Computed values

r²SCAN+rVV10 on rev-vdW-DF2 geometries predicts that an ordered monolayer of the sulfonic acid C8H18O3S (R-SO3H → RSO3* + ½ H2, R = octyl) on bare Rh(111) (3.22 molecules per nm², 1 per cell) (remark: not checked against measurements) has a per-molecule reaction energy ΔE_r (from the uncoated surface and gaseous reactant, ΔE_r < 0 favorable) of -1.98 eV and a φ (uncoated substrate) of 5.25 eV. optB88-vdW on rev-vdW-DF2 geometries gives an ordered monolayer of the carboxylic acid C12H25NO2 (R-COOH → RCOO* + ½ H2, R = 11-aminoundecyl) on pristine Ag(111) (coverage 5.56 molecules nm⁻², 2 per surface cell) (remark: not checked against measurements) a per-molecule reaction energy ΔE_r (from the uncoated surface and gaseous reactant, ΔE_r < 0 favorable) of -1.83 eV. optB88-vdW on rev-vdW-DF2 geometries gives an ordered monolayer of the thiol C7H8S (R-SH → RS* + H*, R = benzyl, H* on a surface anion) on clean AlN(10-10) (coverage 2.59 molecules nm⁻², 2 per surface cell) (remark: not checked against measurements) a per-molecule reaction energy ΔE_r (from the uncoated surface and gaseous reactant, ΔE_r < 0 favorable) of -3.70 eV. rev-vdW-DF2 gives an ordered monolayer of the thiol C6HF5S (R-SH → RS* + ½ H2, R = pentafluorophenyl) on pristine Ru(0001) (coverage 3.17 molecules nm⁻², 2 per surface cell) (remark: not checked against measurements; a ring has leant over, and binds through its carbons) a per-molecule reaction energy ΔE_r (from the uncoated surface and gaseous reactant, ΔE_r < 0 favorable) of -2.62 eV and a monolayer formation energy per unit area from the uncoated surface and the gas (negative if favourable) of -8.3 eV/nm².